Computed values

| formula | system | functional | remark | result |
|---|---|---|---|---|
| amorphous In-Ga oxide (In:Ga = 1:1) | 108 O atoms, defect-free, quenched sample 6 | r2SCAN meta-GGA | not checked against measurements; a learned potential made the glass | O 1s XPS binding energy shift from the all-O average (initial-state approximation, mean of the 4 sites coordinated to 3 Ga) -0.17 eV; mean initial-state 1s binding energy of the 27 O atoms bound to 2 In and 1 Ga minus that of all O atoms -0.11 eV; mean initial-state 1s binding energy of the 16 O atoms bound to 2 In and 2 Ga minus that of all O atoms 0.28 eV; O 1s XPS binding energy shift from the all-O average (initial-state approximation, mean of the 8 sites coordinated to 3 In) -0.25 eV; mean initial-state 1s binding energy of the 12 O atoms bound to 3 In and 1 Ga minus that of all O atoms 0.23 eV; mean initial-state 1s binding energy of the 35 O atoms bound to 1 In and 2 Ga minus that of all O atoms -0.04 eV |
| amorphous InGaO_x (In/Ga = 1/5) | 19 non-hydroxyl O atoms (those within 4 Å of the defect) at an O vacancy holding two H (charge +2; as one H on metal and a hydroxyl; the missing O was bonded to 3 Ga; nearest metals Ga at 1.9 Å, Ga at 2.2 Å, Ga at 2.3 Å, In at 3.5 Å and Ga at 3.7 Å) | r2SCAN meta-GGA | not checked against measurements; a learned potential made the glass; without the cell's charged background, about 0.2 eV higher per unit of positive charge | average initial-state O 1s core-level binding energy shift relative to the same atoms in the defect-free structure 0.17 eV |